HSE06 on r2SCAN geometries run on low-density non-crystalline InGaZnO4 (mass density 4.75 g/cm³), O atom (bonded to 1 In, 1 Ga and 1 Zn at 1.81 to 2.03 Å), defect-free, quenched sample 1 (remark: such values missed their lab check; a learned potential made the glass) finished: ¹⁷O quadrupole coupling C_Q (eQV_zz/h) = 3.86 MHz